First-principles data

Calculations on BaSrAu2P2 in Imm2 with DFT-HSE06 (remark: doubtful: it includes the strain energy of another functional's geometry) yield an energy of formation of -0.96 eV/atom. Calculations on monoclinic PbAtI in No. 8 with r²SCAN+rVV10 yield a density of 6.920 g/cm³, a mean distance to the nearest neighbour of 3.263 Å, a lattice constant a of 29.79 Å, a lattice constant b of 4.587 Å, a lattice constant c of 7.931 Å and a β of the conventional cell of 105.4 °.